Calculated properties

compound  system  functional  remark  result
TS geometry for migration of atomic sulfur into the Al3Ta(110) surface terminated by Al  1.4 S atoms/nm², between its most stable site on the surface and that 2.15 to 5 Å deep  rev-vdW-DF2  the saddle leads to a state with a displaced host atom  S vibrational frequency (lower of two transverse modes, frozen lattice) 302 cm⁻¹; upper transverse-mode frequency of sulfur in the rigid-lattice approximation 343 cm⁻¹
TS geometry for migration of atomic sulfur into the PtSi(011) surface terminated by Si  axes b < a < c, 1.3 S atoms/nm², between its most stable site up to 2.37 Å deep and that 2.37 to 4.73 Å deep  rev-vdW-DF2  the saddle leads to a state with a displaced host atom  S vibrational frequency (lower of two transverse modes, frozen lattice) 261 cm⁻¹; upper transverse-mode frequency of sulfur in the rigid-lattice approximation 320 cm⁻¹
saddle point for S diffusing into stepped Rh(211)  1.4 S atoms/nm², between its most stable site up to 2.15 Å deep and that 2.15 to 4.3 Å deep  rev-vdW-DF2  the saddle leads to a state with a displaced host atom  S vibrational frequency (lower of two transverse modes, frozen lattice) 393 cm⁻¹; upper transverse-mode frequency of sulfur in the rigid-lattice approximation 443 cm⁻¹
atomic S on the Si-terminated MnP-type RhSi(011) surface  axes b < a < c, 1.3 S atoms/nm², most stable site  rev-vdW-DF2  -  frequency ν of the softest of the three localized S modes with the host held fixed 187 cm⁻¹; S vib. freq. (fixed host, 2nd highest of 3 modes) 200 cm⁻¹; S local vibrational mode (LVM) frequency, highest of three, host frozen 339 cm⁻¹